## 2H-MoS$_2$, Re-for-Mo substitution neighboring a C-for-S substitution, 2H polytype, at the measured lattice, charge 0, Cs symmetry, local vibrational mode: the highest of 3
r²SCAN results
mode kinetic energy fraction on the defect C: 0.94
angle between the c axis and the displacement of the defect C atom: 53 degrees